First-principles data

PBEsol ΔSCF on r2SCAN+rVV10 geometries gives a surface Hf atom (bonded to 6 O, and to O of the adsorbate; 1.4 Å below the adsorbate-free surface's top heavy atom; one of 2 alike) beside reacted acetic acid (split into C2H3O2 (on Hf) and H (on O)) on clean monoclinic HfO2(-111) slab (θ = 0.76 nm⁻²) (remark: its lab check passed, but had no case like this; its calibration, in a metal, may not carry over; other products may be lower; less sure for a transition metal in a compound) a Hf 4f7/2 core-electron binding energy (CEBE) from the adsorbate-free substrate's vacuum level on a scale anchored to one measured line of 21.22 eV.